Computed values

| Formula | Symmetry | Functional | Bulk modulus [GPa] |
|---|---|---|---|
| Y-Co-Zn compound Y<sub>2</sub>CoZn<sub>16</sub> | No. 160 | r2SCAN | 96 |
| C<sub>7</sub>H<sub>7</sub>NO<sub>6</sub>Sr | No. 2 | r²SCAN+rVV10 | 32 |
| Aurivillius-phase Bi<sub>2</sub>W<sub>2</sub>O<sub>9</sub> | No. 60 | r2SCAN | 68 |
| Sc-Cu-Ga compound Sc<sub>5</sub>Cu<sub>4</sub>Ga | No. 123 | r2SCAN | 94 |
| NiSnSe | P213 | r2SCAN | 98 |
| W-Rh-Ir compound W<sub>2</sub>Rh<sub>3</sub>Ir<sub>3</sub> | No. 187 | r2SCAN | 348 |
| Ca2Pd3ZnAl4 | P-4m2 | r2SCAN | 87 |
| Sr-Cu-In compound Sr<sub>4</sub>CuIn<sub>3</sub> | No. 25 | r2SCAN | 26 |
| strontium calcium zirconium oxide (SrCaZr<sub>2</sub>O<sub>6</sub>) | No. 65 | r2SCAN | 159 |
| Sc-Ti-Pd-In compound ScTi<sub>2</sub>Pd<sub>2</sub>In<sub>3</sub> | No. 38 | r2SCAN | 108 |
| scandium hafnium sulfide (ScHf<sub>3</sub>S<sub>6</sub>) | No. 12 | r2SCAN | 84 |
| Tl2Ag3(PO4)3 | C2/c | r2SCAN | 84 |
| ordered Hf<sub>0.5</sub>Zr<sub>0.5</sub>Sn<sub>2</sub> | No. 38 | r2SCAN | 91 |
| SrCa2F | Fd-3m | r²SCAN+rVV10 | 26 |
| Sr-Ca-Pt-Ag compound Sr<sub>2</sub>Ca<sub>6</sub>PtAg | No. 225 | r2SCAN | 24 |
| Ca2TaMoO6 | C2/m | r²SCAN+U | 177 |